First-principles data

Formula & Space group & System & Functional & Remark & Result \\
\hline
Ti$_2$NbGe & P2$_1$/m, no. 11 & - & PBEsol & - & formation energy -0.41 eV atom⁻¹ \\
RuAgCu$_2$ & P3m1, no. 156 & (11$\bar{2}$0) slab, 5.3-Å-thick slab & PBEsol & - & surface formation energy 1.78 J m⁻² \\
AgSn$_2$Sb$_3$ & Cc, no. 9 & - & r2SCAN & - & electronic density of states near the Fermi level (within about 0.4 eV) 0.136 states/eV per atom \\
LaRu2B2 & Fddd & (010) surface, 9.1 Å film & PET-OMAD-S (machine-learned potential) & - & surface formation energy 1.84 J m⁻² \\
WSi$_5$C$_6$ & P2, no. 3 & nitrogen dopant on a carbon site (next to 3 Si and 1 W), site fraction 1/12 & PBEsol & - & electronic density of states near the Fermi level (within about 0.4 eV) 0.415 states/eV per atom \\
Pb$_3$SeTe$_2$ & Pmmn, no. 59 & (010) slab, 9.5-Å-thick slab & HSE06 & - & calculated band gap 1.23 eV \\
ScSbSe$_2$S & Pm, no. 6 & - & LDA & - & harmonic average of the effective mass of holes over crystal directions 0.419 m0 \\
MgRuCoSi & F$\bar{4}$3m, no. 216 & (110) slab, 10.3-Å-thick slab & PBEsol & - & electronic density of states near the Fermi level (within about 0.2 eV) 0.899 states/eV per atom \\
Ca$_2$Pd$_4$InSn & P$\bar{3}$m1, no. 164 & (10$\bar{1}$0) slab, 7.9-Å-thick slab & SevenNet-l3i5 (machine-learned potential) & - & surface formation energy 0.94 J m⁻² \\
beta-SeO$_2$ & Pmc2$_1$, no. 26 & silver dopant on a selenium site (site 2 of 2), site fraction 1/8 & PBEsol0 & - & calculated largest eigenvalue gap in the neighborhood of the Fermi level 2.711 eV; calculated gap between the highest occupied and lowest unoccupied levels 0.000 eV \\
HgZn$_3$S$_4$ & Pmn2$_1$, no. 31 & boron dopant on a zinc site (site 1 of 2), 8.33% B-doped & PBEsol & - & calculated largest eigenvalue gap in the neighborhood of the Fermi level 1.266 eV; calculated gap between the highest occupied and lowest unoccupied levels 0.000 eV \\
Cd$_4$SnSe$_5$ & I4/mmm, no. 139 & (001) slab, 14.2-Å-thick slab & HSE06 & doubtful: this k-mesh is coarse for a metal & vacuum work function 4.40 eV \\